{"compound": "monoclinic HfO2", "system": "indium–lanthanum defect pair (In_{Hf}–La_{Hf}), charge -1, spin 1/2, about C1 symmetry, nucleus: Hf with 7 O at 2.03 to 2.31 Å, 2.16 Å from the atom with the most spin", "method": "hybrid DFT (HSE06)", "remark": "this charge is never the stable one; the isotropic part lacks core polarization", "¹⁷⁷Hf isotropic hyperfine parameter a_iso [MHz]": -2.26, "dipolar ¹⁷⁷Hf hyperfine coupling constant T (A∥ = a_iso + 2T) [MHz]": 1.83}
{"compound": "beta-Ga2O3", "system": "aluminum–iron defect pair (Al_{Ga}–Fe_{Ga}), charge 0, spin 5/2, on the Ga site with 6 O at a mean 2.00 Å and the Ga site with 6 O at a mean 2.00 Å, about C1 symmetry, nucleus: Al with 6 O at 1.89 to 2.00 Å, part of the defect, 3.03 Å from the atom with the most spin", "method": "PBEsol on HSE06 geometries", "remark": "the isotropic part lacks core polarization", "²⁷Al Fermi contact coupling A_iso [MHz]": 1.90, "²⁷Al dipolar hyperfine coupling b (A∥ = a_iso + 2b) [MHz]": 0.73}
{"compound": "Ni2Al3", "space_group": "P-3m1", "system": "free-standing 1.11 nm thick (10-10) film, 10 atomic layers, both faces Al-terminated, 300 K, current along [0001]", "method": "DFT (r2SCAN)", "remark": "not checked against measurements", "conductance per unit width in the ballistic limit (Fermi energy shifted by -0.2 eV) [G₀/nm]": 4.26, "conductance per unit width in the ballistic limit (Fermi energy shifted by -0.1 eV) [G₀/nm]": 3.96, "conductance per unit width in the ballistic limit (Fermi energy shifted by +0.1 eV) [G₀/nm]": 5.11, "conductance per unit width in the ballistic limit (Fermi energy shifted by +0.2 eV) [G₀/nm]": 5.42}
{"compound": "H-covered InN(000-1)", "system": "reaction Mg(C5H5)2(g) + H* → MgC5H5* + C5H6(g) (exchange with a surface group; the molecule's C atom bonds to the surface group's H atom, and the rest of the molecule stays on the surface) at a surface N atom, H on three top atoms in four, 1.30 nm² cell", "method": "r2SCAN+rVV10", "ΔZPE_ads before reaction [eV]": -0.01, "ΔZPE of reaction (separated reactants → separated products) [eV]": -0.05}
{"compound": "the aqueous cleavage of the Sc-N bond of Sc(OH)2(H2O)-NHSc(OH)2(H2O) (a cluster model of ScN) by HF", "system": "3 further explicit waters, etchant at 1 mol/L, a path on which the metal first binds the new group", "method": "ωB97M-V/SMD//B3LYP-D4", "remark": "this method missed its lab check; the change with temperature is unreliable; the metal has fewer neighbors than in many solids, so may react far more easily than its film; the metal may hold too few waters; ωB97M-V's barriers on metals are below measured ones; forms with a further bridge, which can be much lower, were left out", "Gibbs free energy barrier at 80 °C (largest rise from the reactants or any preceding minimum) [kJ/mol]": 61.7, "log10 of the Eyring rate constant per bond (s⁻¹) at 80 °C and 1 M etchant": 3.7}
{"compound": "the reaction Hf(NH3)(Cp)* → Hf(NH2)(Cp)* + H* on Hf/N-terminated HfN(100)", "method": "rev-vdW-DF2", "remark": "this method puts whole depositions too far uphill", "ΔEr (each adsorbed species calculated separately) [eV]": -1.89}
{"compound": "amorphous In-Ga-Zn oxide (In:Ga:Zn = 1:3:2)", "system": "Zn atom (bonded to 4 O; 3.73 Å from the defect) at an O vacancy with one H 2.2 Å away (charge -1; as H on metal; the missing O was bonded to 3 Ga; the metals nearest to the vacant site are Ga at 1.6 Å, Ga at 1.6 Å, Ga at 2.5 Å, Ga at 3.2 Å and Ga at 3.3 Å)", "method": "LAK on r2SCAN geometries", "remark": "such values missed their lab check; a learned potential made the glass; metals trap two of the electrons, and in HSE06 such forms are almost never as stable as charge +1", "C_Q (e²qQ/h) of ⁶⁷Zn [MHz]": -8.1}
{"compound": "gaseous NiO2", "system": "name: nickel dioxide", "method": "binary-encounter-Bethe (BEB) theory on G0W0 levels//ωB97X-D3(BJ)", "remark": "not checked against measurements; a ground state's spin is unsure", "total electron ionization cross section at 12 eV [Å²]": 0.0402, "total electron ionization cross section at 15 eV [Å²]": 0.613, "total electron ionization cross section at 20 eV [Å²]": 1.87, "total electron ionization cross section at 30 eV [Å²]": 3.67, "total electron ionization cross section at 50 eV [Å²]": 5.54, "total electron ionization cross section at 70 eV [Å²]": 6.28}